Computed values

* water-solvated [Hf(H$_3$SiO$_4$)(OH)$_3$(H$_2$O)$_2$] complex, distorted octahedral, singlet, ligand bound by 1 O, protonated at O ×3; ligand, in any protonation state: silicate: ωB97M-V/SMD//B3LYP-D4 with no outer waters q$_{IAO}$(Hf) 1.71 e, IAO charge on the H$_3$SiO$_4$ ligand -0.61 e, mean IAO partial charge on the OH ligands -0.47 e, ⟨q$_{IAO}$⟩ of the H₂O ligands 0.16 e, highest IAO charge on any H atom 0.440 e
* aqueous species Hf(C$_2$H$_4$NO$_2$)(OH)$_4$⁻, distorted octahedral, singlet, ligand bound by 1 amine N and 1 carboxyl O; ligand, in any protonation state: glycinate: ωB97M-V/SMD//B3LYP-D4 with no outer waters q$_{IAO}$(Hf) 1.66 e, intrinsic atomic orbital charge on the glycinate ligand -0.54 e, mean IAO partial charge on the OH ligands -0.53 e, highest IAO charge on any H atom 0.390 e
* aqueous [Hf(C6H5O7)(OH)(H2O)3], distorted capped trigonal prismatic, singlet, ligand bound by 1 alcohol O and 2 carboxyl O, protonated at carboxyl O; ligand, in any protonation state: citrate: ωB97M-V/SMD//B3LYP-D4 with no outer waters q$_{IAO}$(Hf) 1.76 e, intrinsic atomic orbital charge on the citrate ligand -1.93 e, ⟨q$_{IAO}$⟩ of the H₂O ligands 0.22 e, OH ligand charge (IAO) -0.48 e, highest IAO charge on any H atom 0.448 e
* [Hf(NH$_3$)(OH)$_2$(H$_2$O)$_5$]2+ in water, trigonal dodecahedral, S = 0: ωB97M-V/SMD//B3LYP-D4 with no outer waters q$_{IAO}$(Hf) 1.73 e, intrinsic atomic orbital charge on the ammonia ligand 0.25 e, ⟨q$_{IAO}$⟩ of the H₂O ligands 0.19 e, mean IAO partial charge on the OH ligands -0.47 e, highest IAO charge on any H atom 0.443 e
* [Hf(SO$_4$)(H$_2$O)$_7$]2+ in water, square antiprismatic, singlet, ligand bound by 1 sulfuryl O; ligand, in any protonation state: sulfate: ωB97M-V/SMD//B3LYP-D4 with no outer waters q$_{IAO}$(Hf) 1.84 e, IAO charge on the SO$_4$ ligand -1.37 e, ⟨q$_{IAO}$⟩ of the H₂O ligands 0.22 e, highest IAO charge on any H atom 0.453 e
* water-solvated [Hf(C$_2$H$_5$O$_2$)(OH)$_3$(H$_2$O)] complex, distorted octahedral, singlet, ligand bound by 1 alcohol O and 1 alcohol OH, protonated at coordinated alcohol O; ligand, in any protonation state: ethylene glycol: ωB97M-V/SMD//B3LYP-D4 with no outer waters q$_{IAO}$(Hf) 1.69 e, intrinsic atomic orbital charge on the ethylene glycol ligand -0.35 e, mean IAO partial charge on the OH ligands -0.50 e, net charge on the water ligand from IAO population analysis 0.17 e, highest IAO charge on any H atom 0.435 e
* water-solvated [Hf(C$_3$H$_2$O$_4$)(OH)$_2$(H$_2$O)$_3$] complex, distorted pentagonal bipyramidal, singlet, ligand bound by 2 carboxyl O; ligand, in any protonation state: malonate: ωB97M-V/SMD//B3LYP-D4 with no outer waters q$_{IAO}$(Hf) 1.73 e, intrinsic atomic orbital charge on the malonate ligand -1.32 e, ⟨q$_{IAO}$⟩ of the H₂O ligands 0.19 e, mean IAO partial charge on the OH ligands -0.48 e, highest IAO charge on any H atom 0.443 e
* [Hf(C$_4$H$_4$O$_6$)(H$_2$O)$_6$]2+ in water, square antiprismatic, singlet, ligand bound by 1 alcohol O and 1 carboxyl O, protonated at alcohol O and carboxyl O; ligand, in any protonation state: L-tartrate: ωB97M-V/SMD//B3LYP-D4 with no outer waters q$_{IAO}$(Hf) 1.78 e, intrinsic atomic orbital charge on the L-tartrate ligand -1.04 e, ⟨q$_{IAO}$⟩ of the H₂O ligands 0.21 e, highest IAO charge on any H atom 0.447 e